crystal & system & theory & remark & change in adsorption energy from the clean surface (positive if weaker) [eV] \\
\hline
Ru(acac)3 adsorbed on Ru(0001) precovered with 12.6 Si per nm² & 1.59 nm² cell, acac: acetylacetonate & RPBE//rev-vdW-DF2 & the same calculation in rev-vdW-DF2 missed its lab check on clean surfaces; the surface itself rearranges; an adsorbed state may be short-lived; the layer has a lower arrangement that the search missed; the search may have missed a lower arrangement of the layer; it binds differently on the clean surface & -0.65 \\
SiH₄ adsorbed on Mo(110) with a precoverage of 2.9 (CH₃)₃CN nm⁻² & 1.75 nm² cell & rev-vdW-DF2 & this method missed its lab check on clean surfaces; it may split as it lands; an adsorbed state may be short-lived; the clean surface's cell may differ in width & 0.16 \\